compound	space group	case	method	nitrogen-14 hyperfine interaction tensor eigenvalue closest to zero [MHz]	intermediate-magnitude principal value of the ¹⁴N hyperfine tensor [MHz]	largest-magnitude principal value of the ¹⁴N hyperfine tensor [MHz]	core contribution to A_iso(¹⁴N) [MHz]
wurtzite GaN	P6₃mc	Mo on the Ga site (Mo_Ga), charge +1, spin 1, about C3v symmetry, nucleus: N with 4 Ga at 1.94 to 1.95 Å, 4.98 Å from the atom with the most spin, mean of 3 alike	HSE06	0.54	0.55	0.88	-0.06
wurtzite AlN	P6₃mc	pair made of Hf on the Al site and Li on the Al site (Hf_Al–Li_Al), charge 0, spin 1/2, about C1 symmetry, nucleus: N with 3 Al at 1.89 to 1.91 Å and 1 Li at 2.26 Å, with the most spin	HSE06	-14.6	-14.7	93.6	-35.5
BN	F-43m	vacancy of B next to interstitial H, charge 0, spin 1, about C3v symmetry, nucleus: N with 4 B at 1.56 to 1.58 Å, 2.46 Å from the atom with the most spin, mean of 6 alike	HSE06	1.77	1.79	5.48	-1.12